Compound, Space group, System, Functional, Calculated minimum direct energy gap [eV], observed
Bi2Se3, C2/m, under an applied pressure of 3 GPa, HSE06+D3, 0.638, "Bi2Se3 (tetradymite, R-3m) at ambient pressure: band gap 0.27 eV (298 K)"